With r2SCAN meta-GGA, we obtain for LiGdCr2O8 (I-4m2) an effective density of states in the valence band at 300 K of 3.2e+20 per cm³, an energy separation to the next valence band of the same spin of 0.04 eV and an absolute VBM↑–VBM↓ separation of 0.01 eV.
With r2SCAN meta-GGA, we obtain for Zr₂TaNi (P4/mmm) a lightness (L*) of 85, a CIELAB red-green coordinate a* of 0.00, a b* of 8 and a colour coordinate C* (CIELAB) of 8.
Calculations on Mg₄CoSn (Immm) with r2SCAN meta-GGA yield an electronic density of states N(EF) with SO coupling of 0.20 per eV per atom.
Calculations on Ba₃HoPu₂O₉ (P-3m1) with HSE06 hybrid DFT (remark: 4f levels left out) yield a theoretical smallest direct gap of 1.61 eV.